First-principles data

Calculations on chalcopyrite-type CuN2P (+2.4% uniaxial deformation along [001], cell otherwise fixed) with HSE06+BSE yield a BSE refractive index at 589 nm of 2.422.
With GGA-PBEsol, we obtain for La2PTe [P4/mmm] a c13 of 17.34 GPa, a c33 of 180.6 GPa, a c44 of 21.22 GPa, a ħω_p (directional average) of 4.059 eV, an ab-plane unscreened plasma frequency of 4.090 eV and an unscreened plasma frequency along c of 3.997 eV.
With LC-ωPBE, we obtain for thallium(I) nitrate [No. 160] (in the unit cell of KNO3) a computed minimum direct band gap of 9.333 eV.
Calculations on AlB2InN4 [No. 6] (-2.25% uniaxial deformation along [001], cell otherwise fixed) with HSE yield a computed minimum direct band gap of 3.737 eV.
Calculations on AlAu2BaGa [No. 119] with GGA-PBEsol yield a density of states N(E) averaged over approximately EF ± 0.2 eV of 0.584 states/eV per atom, a G_Hill of 21.55 GPa, a modulus of elasticity (Hill average) of 58.67 GPa, a c11 of 117.3 GPa, a c12 of 38.87 GPa and a c13 of 58.96 GPa.
Calculations on NbSSe3W [No. 156] with r2SCAN+rVV10 yield a density of states N(E) averaged over approximately EF ± 0.2 eV of 0.503 states/eV per atom.
Calculations on IrB3 [P-6m2] with HSE yield an atomic volume of 8.4 Å3/atom.
With HSE, we obtain for beta1-Cu3Al [Fm-3m] a computed energy gap of 0.00 eV.